DFT results

formula	symmetry	case	method	remark	result
(101)-oriented alpha-cristobalite SiO₂ with 4.9 Q3 Si-OH surface sites per nm²	-	band of the Si-O stretch of O bonded to Hf and Si (mixed with the Hf-O stretch of O bonded to Hf and Si; one mode per cell) at the reacting site after the step Hf-O-H* + Hf(NMe2)4 → Hf-O-Hf(NMe2)3* + HNMe2 (earlier: HfCl4 binds at O-H and loses Cl as HCl, then H2O replaces the grafted group's Cl with OH, releasing HCl (three times)), simulation cell of 1.6 nm²	rev-vdW-DF2	not checked against measurements; the product may have lower forms	infrared intensity (per cell, field normal to the surface) 260 km/mol
zinc blende indium(III) arsenide	F4̄3m, no. 216	interstitial aluminum atom, charge state +3, free-carrier scattering neglected, defect concentration 1 × 10²⁰ cm⁻³, T = 300 K, RTA	HSE06 (partly with r²SCAN force constants) + T-matrix and Boltzmann transport	the same calculation in r2SCAN missed its lab check on dopants that give free carriers; the defect's scattering is probably a little low	phonon frequency (below which 50% of the heat is carried) 0.85 THz; phonon mean free path (below which 50% of the heat is carried) 580 nm
amorphous In-Zn oxide (In:Zn = 2:1)	-	O atom (bonded to 3 In at 2.03 to 2.20 Å), defect-free, quenched sample 5	DFT-r2SCAN	such values missed their lab check; a learned potential made the glass	quadrupole coupling C_Q of ¹⁷O 3.65 MHz; field-gradient asymmetry η 0.86
β-Si3N4	P63/m	P on Si's site next to P on Si's site, net spin 0 μB at charge 0 and 1 μB at charge -1	DD-r²SCAN	it has rearranged away from the named sites; one charge is never the lowest (negative U); such values missed their lab check	vertical photoionization energy (electron release from charge -1) 3.82 eV; vertical emission energy if radiative (hole capture at charge -1) 3.13 eV
amorphous In-Ga mixed oxide with a molar In-to-Ga ratio of 1:5	-	Ga atom (bonded to 4 O; 2.62 Å from the defect) at interstitial H (charge -1; as H on metal; nearest metals Ga at 1.6 Å, Ga at 1.9 Å, Ga at 2.6 Å, Ga at 2.9 Å and Ga at 3.0 Å)	HSE06 on r²SCAN geometries	such values missed their lab check; a learned potential made the glass; usually not the lowest form at this charge	quadrupole coupling C_Q of ⁷¹Ga -12.8 MHz
cubic yttrium(III) oxide	-	interstitial zinc diffusion, path: the lowest for long-range travel, charge +2	DFT-r2SCAN	not checked against measurements	migration barrier at a hydrostatic volume change of -1.5% 0.736 eV; migration barrier at a hydrostatic volume change of +1.5% 0.827 eV; migration barrier at -2% biaxial strain in the (001) plane in the most favourable orientation 0.649 eV; migration barrier at +2% biaxial strain in the (001) plane in the most favourable orientation 0.720 eV; migration barrier at -1% strain under uniaxial stress along [110] in the most favourable orientation 0.729 eV; migration barrier at +1% strain under uniaxial stress along [110] in the most favourable orientation 0.771 eV
GaN(101̄0) with coadsorbed NH₂ and H, one on each first-layer Ga and N atom, respectively	-	C atom (in C5H7O2, which has no bond to the surface; bonded to O and 2 C; one of 2 alike) of reacted acetylacetone (enol) (split into C5H7O2 (with no bond to the surface) and H (on N)), adsorption density 1.01 nm⁻²	PBEsol ΔSCF on r²SCAN+rVV10 geometries	not checked against measurements; other products may be lower	core-level C 1s binding-energy shift (relative to C bonded to O and 2 C in gaseous Hacac, C-O 1.25 Å, C-C 1.43 to 1.50 Å) -2.11 eV
aluminum	Fm3̄m, no. 225	niobium atoms randomly occupying aluminum lattice sites, concentration of 2.9 per 100 host sites, no thermal vibrations, isotropic average	PBEsol + Kubo-Greenwood	-	residual resistivity 18.6 μΩ cm; residual resistivity per defect concentration 6.4 μΩ cm per % of sites